Formula	Case	Functional	Remark	NQCC C_Q for Ga-71 [MHz]	Electric-field-gradient (EFG) asymmetry η
a-InGaZnO₄ at a low density of 5.53 g/cm³	Ga atom (bonded to 4 O; 3.98 Å from the defect) at an O vacancy holding one H (charge +1; as H on metal; the missing O was bonded to 1 In, 1 Ga and 1 Zn; nearest metals Zn at 1.9 Å, In at 2.1 Å, Ga at 2.7 Å, Zn at 3.4 Å and Zn at 3.4 Å)	r2SCAN	such values missed their lab check; a learned potential made the glass; includes a lasting rearrangement of the glass	17.3	0.65